First-principles data

Within DD-PBE0 on HSE06 geometries, a Nb-for-Zr substitution adjacent to a Ga-for-Zr substitution in monoclinic zirconia (charge -1, spin 1/2, about C1 symmetry, nucleus: Zr with 7 O at 2.06 to 2.27 Å, 3.43 Å from the atom with the most spin) (remark: not checked against measurements) is found to have a quadrupole coupling eQVzz/h of ⁹¹Zr of -23.2 MHz.
Within r2SCAN, C on Si's site next to interstitial Na in α-quartz SiO2 [P3221] (in its lowest form at each charge) (remark: the supercell may bias an open shell's anisotropy; not checked against measurements) is found to have a slope of the formation energy with tensile biaxial strain in the (001) plane (charge 0) of -88 meV/%, a slope of the formation energy with tensile strain under uniaxial stress along [100] (charge 0, minimum over orientations) of -43 meV/% and a slope of the formation energy with tensile strain under uniaxial stress along [100] (charge 0, maximum over orientations) of -31 meV/%.
Within PBEsol on r2SCAN geometries, substitutional lithium on an nickel site in a-Ni50Ta50 (mean over sites) (remark: not checked against measurements; a learned potential made the glass; some hops end in hardly any well; only 2 sites gave a value; sites were chosen for an easy hop of the host's atom) is found to have a barrier to hop into a neighbouring Ni vacancy of 1.15 eV.
An In atom (bonded to 5 O; to 6 O without the defect; 2.13 Å from the defect) at an O vacancy (charge +2; the missing O was bonded to 4 In; nearest metals In at 2.1 Å, In at 2.2 Å, In at 2.5 Å, In at 2.6 Å and Zn at 3.4 Å) in amorphous In-Ga-Zn oxide (In:Ga:Zn = 10:1:1) was studied in LAK on r2SCAN geometries (remark: such values missed their lab check, which had only other elements; a learned potential made the glass; the sign means little, as η is near 1), where its quadrupole coupling C_Q of ¹¹⁵In equals 155 MHz.
A single B-step kink (close-packed step, triangular microfacet) on (111) of Cu (copper) [Fm-3m] (unreconstructed, from the vicinal (17 19 9) surface with kinks 11.4 Å apart and terraces 7.3 Å wide) was studied in r2SCAN+rVV10 on rescaled PBEsol geometries (remark: this method missed its lab check; not converged with the slab's thickness or the k-mesh), where its mean distance between thermal kinks (estimated at 25 °C for independent kinks) equals 49 nm and its mean distance between thermal kinks (estimated at 200 °C for independent kinks) equals 5.6 nm.
the gas-phase ion-pair formation e⁻ + SbH2(OSiMe3) → SbH2⁻ + OSiMe3⁺ (rearranged) + e⁻ was studied in r2SCAN-D4//ωB97X-D3(BJ) (remark: not checked against measurements), where its thermochemical threshold energy at 0 K equals 8.06 eV.
Within HSE06 ΔSCF on r2SCAN+rVV10 geometries, an F atom (bonded to C; one of 6 alike) of intact adsorbed hexafluorobutadiene on pristine Si0.5Ge0.5(100) with buckled dimers in a p(2×2) arrangement (coverage 0.82 per nm²) (remark: its lab check passed, but had no case like this; one random arrangement of the alloy) is found to have a core-level F 1s binding energy (from the vacuum level of the adsorbate-free surface, calibrated to one measured line) of 691.25 eV.
the O interstitial at the SiO2/Si0.5Ge0.5(001) interface (Si0.5Ge0.5 strained to Si) (0.8 Å into the Si0.5Ge0.5 from interface 2, bonded to 2 Si at charge 0, bonded to 2 Si at charge -2) was studied in HSE06 (remark: one site in one model; its rebonding leaves an atom further out short of a bond; not converged with the cell's size; its depth differs with its charge; this method missed its lab check), where its effective correlation energy U (charge -1) equals -1.71 eV.
The recoil ejection of SiF from the surface of β-Si3N4(0001) carrying 6.0 nm⁻² F and 6.0 nm⁻² NH (kick 50° from the outward normal at a random open azimuth to the group SiF as a whole, which has 3 Si-N bonds to the surface and whose Si lies 1.28 Å below the highest atom, 1.50 nm² cell at 0 K, one trajectory after a recoil of 27.73 eV) was studied in r2SCAN molecular dynamics, where its gain in potential energy (at 89.52 fs) equals 17.54 eV.
Within r2SCAN+rVV10, Cl-covered In0.5Ga0.5As(110) at a coverage of 4.1 Cl atoms/nm², starting from the clean surface (1.46 nm² cell) (remark: a rebuilt layer, which a real surface needn't reach; from a provisional projection; the alloy is an ordered stand-in) is found to have a mean ICOHP of the intact back bonds to As before the modification (surface In bonded to 1 Cl of the added atoms) of -4.43 eV and a mean ICOHP of the intact back bonds to As after the modification (surface In bonded to 1 Cl of the added atoms) of -4.39 eV.
F on O's site next to F on O's site in HfO2 [Pca21] (charge +1, spin 1/2, on the O site with 3 Hf at a mean 2.10 Å and the O site with 3 Hf at a mean 2.10 Å, about C1 symmetry, nucleus: Hf with 7 O at 2.05 to 2.23 Å, 3.34 Å from the atom with the most spin) was studied in DD-PBE0 on HSE06 geometries (remark: this charge is never the stable one; the electron may be partly the host's own), where its net spin on the atom (in its Voronoi cell) equals 0.018 electrons.
Within RPBE//rev-vdW-DF2, the elementary step NiCl2* → NiCl* + Cl* over Ni/Si-terminated NiSi(111) with 7.8 Ni adatoms per nm² (1.16 nm² cell) (remark: it may split as it lands; the barrier may be too high, as the path starts above the reactants' lowest state; the saddle has no imaginary mode on a rigid slab) is found to have an activation barrier from the adsorbed reactant of 0.25 eV.